{"compound": "NbPt2", "space_group": "Immm", "system": "temperature: 600 K", "method": "r2SCAN", "median MFP of heat-carrying phonons [nm]": 7.1, "median v_g of heat-carrying phonons [km s⁻¹]": 2.2, "median relaxation time τ of the heat carriers [ps]": 4.1}
{"compound": "MgTiIrGa", "space_group": "F-43m", "system": "at 600 K", "method": "r2SCAN", "median MFP of heat-carrying phonons [nm]": 12, "median v_g of heat-carrying phonons [km s⁻¹]": 2.5, "median relaxation time τ of the heat carriers [ps]": 4.8}
{"compound": "BaP3", "space_group": "C2/m", "system": "at 300 K", "method": "r2SCAN", "median MFP of heat-carrying phonons [nm]": 35, "median v_g of heat-carrying phonons [km s⁻¹]": 2.3, "median relaxation time τ of the heat carriers [ps]": 13}
{"compound": "LaCuSe2", "space_group": "P2/m", "system": "temperature: 300 K", "method": "r2SCAN+rVV10", "median MFP of heat-carrying phonons [nm]": 39, "median v_g of heat-carrying phonons [km s⁻¹]": 2.0, "median relaxation time τ of the heat carriers [ps]": 17}